Compound	Space group	System	Method	Remark	Result
Ga₃AlAs₃Sb	Cm, #8	-	PET-MAD-S 1.6 (machine-learned potential)	-	volume per atom 24.3 Å3/atom
Sn₄GeSSe₉	Cm, #8	isolated sheet, 1 layer	r2SCAN+D3(BJ)	doubtful	E_vac − E_CBM 5.41 eV
LaPdZnGe₂	I-4m2, #119	nickel-for-zinc substitution, 1 in 5	DFT (PBEsol)	-	substitution energy -0.19 eV
anatase hafnium oxide(110) slab	-	8.4 Å film	HSE06@PBE	-	ionisation energy 7.56 eV
TiTa2Mo	Immm	-	DFT (PBEsol)	-	lowest optical phonon frequency at Γ (imaginary shown as negative) 134.5 cm^-1
MoTlOI₄	C2, #5	-	rVV10	not the ground state	volume per atom 32.1 Å3/atom
Pt₃AgCu₄	Pmm2, #25	-	optPBE-vdW	-	electronic density of states near the Fermi level (within about 0.4 eV) 0.546 states/eV per atom
CaZrV₂O₈(100) slab	I-4m2, #119	10.5 Å film	DFT (PBEsol)	-	ionisation energy 7.38 eV
US2O9	P-1	N substituting for O (site 2 of 9), 2.78% N	DFT (PBEsol)	-	total spin moment ms of the cell 1 μB
Pt₆Ni₅P(010) slab	Immm, #71	10.4 Å film	hybrid DFT (HSE06)	-	theoretical bandgap energy 0.00 eV
Co₅Cu(11-20) slab	P-6m2, #187	4.9 Å film	HISS	doubtful: it includes the strain energy of another functional's geometry	E_surf 1.21 J/m²
LaIr₂GaGe	P4/nmm, #129	neutral gallium self-interstitial, 30-atom cell, from the pure elements	DFT (PBEsol)	-	formation energy E_f 2.61 eV
silver zinc tin sulfide (Ag₂ZnSnS₄)	I-42m, #121	platinum-for-tin substitution, 1 in 4	hybrid DFT (HSE06)	doubtful: a missing or small moment may come from starting with too little spin, or none	theoretical largest spacing between adjacent energy levels near the Fermi level 0.300 eV; theoretical highest occupied to lowest unoccupied eigenvalue gap 0.000 eV; total spin moment ms of the cell 0.000 μB; maximum local spin moment 0.000 μB
Hf2TiNi	P4/mmm	-	DFT (r2SCAN)	-	lattice parameter along the a axis 3.128 angstrom; unit cell dimension c 7.199 angstrom; ρ 10.93 g cm⁻³; mean nearest-neighbour distance 2.798 angstrom; smallest interatomic separation 2.742 angstrom
hexagonal MnFeP	P-62m, #189	neutral phosphorus-site vacancy (next to 3 Fe and 6 Mn), 27-atom cell, from the pure elements	rMS-RPBEl	doubtful: it includes the strain energy of another functional's geometry	formation energy E_f 2.71 eV
Ba4PdZn3	Pmm2	In substituting for Zn (site 3 of 3), 1 in 12	hybrid DFT (HSE06)	-	substitution energy -0.58 eV